{"compound": "GaAl4AsSb4", "space_group": "No. 160", "method": "HISS", "theoretical band gap [eV]": 0.63}
{"compound": "MgNiSi (0 1 0)", "space_group": "No. 62", "system": "5.9 Å thick layer", "method": "HSE", "theoretical band gap [eV]": 0.00}